GaN, Ti_i, charge +1, spin 3/2, about C3v symmetry, nucleus: Ga with 4 N at 1.92 to 2.04 Å and 1 Ti at 2.56 Å, 2.56 Å from the atom with the most spin, mean of 3 alike by HSE (remark: the ground state is unsure; the isotropic part lacks core polarization) -> gallium-69 contact hyperfine constant -18.8 MHz, axial hyperfine coupling constant b of ⁶⁹Ga (with A∥ = a + 2b) 3.02 MHz
β-Ga2O3, Zn_Ga, charge 0, spin 1/2, on the Ga site with 4 O at a mean 1.84 Å, about Cs symmetry, nucleus: Ga with 6 O at 1.92 to 2.08 Å, 2.05 Å from the atom with the most spin, mean of 2 alike by PBEsol on HSE06 geometries (remark: the isotropic part lacks core polarization) -> gallium-69 contact hyperfine constant -49.7 MHz, axial hyperfine coupling constant b of ⁶⁹Ga (with A∥ = a + 2b) -0.60 MHz
InGaZnO4 [P2/m], F_i, Ga and Zn ordered in rows, charge 0, spin 1/2, about Cs symmetry, nucleus: Ga with 4 O at 1.81 to 1.86 Å, 1.81 Å from the atom with the most spin by r2SCAN on HSE06 geometries (remark: the isotropic part lacks core polarization; in a test radical the isotropic part was over 25% off the all-electron value) -> gallium-69 contact hyperfine constant -71.2 MHz, axial hyperfine coupling constant b of ⁶⁹Ga (with A∥ = a + 2b) 1.30 MHz